First-principles data

A neutral vacant Au site (Va_Au) (next to 1 Au, 12 Ni and 3 Sc) in ScNi₈Au₃ (space group No. 160) (36-atom supercell) was studied in r2SCAN, where its average outward relaxation of the first-neighbor shell around the defect equals -0.030 angstrom and its largest displacement of a host atom equals 0.206 angstrom. A neutral vacant Bi site (Va_Bi) (site 1 of 3) in Bi₃SbSeTe₅ (space group No. 8) (30-atom supercell) was studied in optPBE-vdW (remark: doubtful), where its total magnetic moment per cell equals 0.331 μ_B and its largest single-site spin moment (m_max) equals 0.054 μ_B. Mo substituting for Nb (Mo_Nb) (site 1 of 2) in ZrNb₂WN₄ (space group No. 156) (1 out of 8) was studied in r2SCAN, where its D(E) averaged from about 0.4 eV below to about 0.4 eV above EF equals 0.293 states/eV per atom. ZnTa2O6 (space group Imm2) was studied in MACE-MPA-0 (machine-learned potential), where its G_Hill equals 70.65 GPa, its isotropic Young's modulus in the Voigt–Reuss–Hill (VRH) scheme equals 186.3 GPa, its Poisson's ratio from the Hill-averaged bulk and shear moduli equals 0.319, its polycrystalline longitudinal elastic wave velocity vl equals 5.854 km s⁻¹, its speed of sound (shear waves, polycrystal) equals 3.020 km s⁻¹ and its Debye temperature from elastic wave velocities equals 434.2 K.